## wurtzite gallium nitride (No. 186), Be_Ga-Fe_Ga, charge 0, spin 3, about C1 symmetry, nucleus: N with 3 Ga at 1.94 Å, 3.83 Å from the atom with the most spin
PBEsol on HSE06 geometries results
remark: a state with opposed spins is lower; not HSE06's ground state; not a gapped ground state in this method
¹⁴N isotropic hyperfine coupling constant: 3.07 MHz
axial part b of the ¹⁴N hyperfine interaction (A∥ = a_iso + 2b): 4.33 MHz
¹⁴N nuclear quadrupole coupling constant: 2.56 MHz
spin density integrated over the atom's Voronoi cell: 0.570 electrons

## wurtzite aluminum nitride (No. 186), Hf_Al center, charge 0, spin 1/2, about Cs symmetry, nucleus: N with 4 Al at 1.87 to 1.90 Å, 3.55 Å from the atom with the most spin
r2SCAN on HSE06 geometries results
remark: in a test radical the isotropic part was over 25% off the all-electron value
¹⁴N isotropic hyperfine coupling constant: 27.6 MHz
axial part b of the ¹⁴N hyperfine interaction (A∥ = a_iso + 2b): 1.81 MHz

## BN (F-43m), C on N's site next to a vacancy of B, charge 0, spin 1, about C3v symmetry, nucleus: N with 4 B at 1.56 to 1.58 Å, 2.46 Å from the atom with the most spin, mean of 6 alike
DD-PBE0 on HSE06 geometries results
¹⁴N isotropic hyperfine coupling constant: 3.12 MHz
axial part b of the ¹⁴N hyperfine interaction (A∥ = a_iso + 2b): 1.21 MHz
¹⁴N nuclear quadrupole coupling constant: 0.19 MHz
spin density integrated over the atom's Voronoi cell: 0.037 electrons

## C-type yttrium oxide, Ge_Y-N_O, charge -1, spin 1/2, on the Y site with 6 O at a mean 2.28 Å, about C1 symmetry, nucleus: N with 1 Ge at 1.82 Å and 3 Y at 2.30 to 2.41 Å, part of the defect, 1.82 Å from the atom with the most spin
PBEsol on HSE06 geometries results
remark: this charge is never the stable one
¹⁴N isotropic hyperfine coupling constant: 23.5 MHz
axial part b of the ¹⁴N hyperfine interaction (A∥ = a_iso + 2b): 7.74 MHz
¹⁴N nuclear quadrupole coupling constant: 2.05 MHz
spin density integrated over the atom's Voronoi cell: 0.159 electrons

## diamond cubic silicon, N_Si-Se_Si, charge 0, spin 1/2, about C3v symmetry, nucleus: N with 3 Si at 1.83 Å, part of the defect, 4.56 Å from the atom with the most spin
r2SCAN on HSE06 geometries results
remark: the cell is far too small for this state; sensitive to the k-mesh; in a test radical the isotropic part was over 25% off the all-electron value
¹⁴N isotropic hyperfine coupling constant: 23.5 MHz
axial part b of the ¹⁴N hyperfine interaction (A∥ = a_iso + 2b): 0.50 MHz

## β-silicon nitride, C_Si-Ti_Si, charge -1, spin 1/2, about Cs symmetry, nucleus: N with 1 C at 1.34 Å, 1 Si at 1.71 Å and 1 Ti at 1.99 Å, 1.99 Å from the atom with the most spin
PBEsol on HSE06 geometries results
¹⁴N isotropic hyperfine coupling constant: -5.17 MHz
axial part b of the ¹⁴N hyperfine interaction (A∥ = a_iso + 2b): -0.59 MHz
spin density integrated over the atom's Voronoi cell: 0.019 electrons

## 3C-gallium phosphide, N_P-V_Ga, charge -2, spin 1/2, about C1 symmetry, nucleus: N with 3 Ga at 1.91 Å, part of the defect, 4.11 Å from the atom with the most spin
r2SCAN on HSE06 geometries results
remark: in a test radical the isotropic part was over 25% off the all-electron value
¹⁴N isotropic hyperfine coupling constant: 0.04 MHz
axial part b of the ¹⁴N hyperfine interaction (A∥ = a_iso + 2b): 0.16 MHz

## hafnium oxide (No. 29), N_O-Sc_Hf, charge +1, spin 1/2, on the O site with 3 Hf at a mean 2.10 Å, about C1 symmetry, nucleus: N with 1 O at 1.39 Å, 1 Sc at 2.08 Å and 1 Hf at 2.19 Å, part of the defect and with the most spin
DD-PBE0 on HSE06 geometries results
remark: the electron may be partly the host's own
¹⁴N isotropic hyperfine coupling constant: 27.6 MHz
axial part b of the ¹⁴N hyperfine interaction (A∥ = a_iso + 2b): 39.7 MHz
¹⁴N nuclear quadrupole coupling constant: -7.35 MHz
spin density integrated over the atom's Voronoi cell: 0.772 electrons

## cassiterite (tin dioxide), F_O-N_O, charge +1, spin 1/2, about C2v symmetry, nucleus: N with 3 Sn at 2.09 to 2.15 Å, part of the defect and with the most spin
PBEsol on HSE06 geometries results
¹⁴N isotropic hyperfine coupling constant: 23.9 MHz
axial part b of the ¹⁴N hyperfine interaction (A∥ = a_iso + 2b): 37.5 MHz
¹⁴N nuclear quadrupole coupling constant: 3.21 MHz
spin density integrated over the atom's Voronoi cell: 0.846 electrons

## monoclinic ZrO2 (P21/c), Cl on O's site next to N on O's site, charge +3, spin 1/2, on the O site with 3 Zr at a mean 2.09 Å and the O site with 3 Zr at a mean 2.09 Å, about C1 symmetry, nucleus: N with 1 O at 1.37 Å and 2 Zr at 2.15 to 2.26 Å, part of the defect and with the most spin
r2SCAN on HSE06 geometries results
remark: in a test radical the isotropic part was over 25% off the all-electron value
¹⁴N isotropic hyperfine coupling constant: 55.9 MHz
axial part b of the ¹⁴N hyperfine interaction (A∥ = a_iso + 2b): 39.5 MHz

## Si2N2O (Cmc21), Co on Si's site, charge -2, spin 3/2, about C1 symmetry, nucleus: N with 2 Si at 1.64 to 1.65 Å and 1 Co at 1.95 Å, 1.95 Å from the atom with the most spin
PBEsol on HSE06 geometries results
¹⁴N isotropic hyperfine coupling constant: 4.27 MHz
axial part b of the ¹⁴N hyperfine interaction (A∥ = a_iso + 2b): 1.04 MHz
¹⁴N nuclear quadrupole coupling constant: 0.82 MHz
spin density integrated over the atom's Voronoi cell: 0.088 electrons

## MgO (Fm-3m), N on O's site next to N on O's site, charge +1, spin 1/2, about D2h symmetry, nucleus: N with 1 N at 1.47 Å and 4 Mg at 1.97 to 2.25 Å, part of the defect and with the most spin, mean of 2 alike
HSE06 results
remark: this charge is never the stable one
¹⁴N isotropic hyperfine coupling constant: 13.2 MHz
axial part b of the ¹⁴N hyperfine interaction (A∥ = a_iso + 2b): 22.3 MHz
¹⁴N nuclear quadrupole coupling constant: -5.65 MHz
electric field gradient asymmetry parameter: 0.72
spin density integrated over the atom's Voronoi cell: 0.425 electrons
s-orbital spin population in the atom's PAW sphere: 0.010 electrons

## hexagonal lanthanum oxide (No. 164), N_O-Si_La, charge -1, spin 1/2, on the O site with 4 La at a mean 2.39 Å, about C1 symmetry, nucleus: N with 1 Si at 1.70 Å and 3 La at 2.50 to 2.58 Å, part of the defect, 4.24 Å from the atom with the most spin
HSE06 results
remark: this charge is never the stable one; the cell is far too small for this state
¹⁴N isotropic hyperfine coupling constant: 0.42 MHz
axial part b of the ¹⁴N hyperfine interaction (A∥ = a_iso + 2b): 0.05 MHz
¹⁴N nuclear quadrupole coupling constant: 0.80 MHz
electric field gradient asymmetry parameter: 0.47
spin density integrated over the atom's Voronoi cell: 0.001 electrons